{"compound": "low-density amorphous InGaZnO4 (5.53 g/cm³)", "system": "mean spectrum of 8 random O atoms, quenched, defect-free, sample ID 4, 1 eV broadening applied, energy calibrant: measured ZnO peak", "method": "LAK with a full core hole on r²SCAN geometries", "remark": "not checked against measurements; a learned potential made the glass", "oxygen K-edge photoabsorption cross section at peak 1 of 2 [Mb]": 0.88, "absolute height of the 2nd of 2 peaks in the oxygen K-edge absorption spectrum [Mb]": 0.79}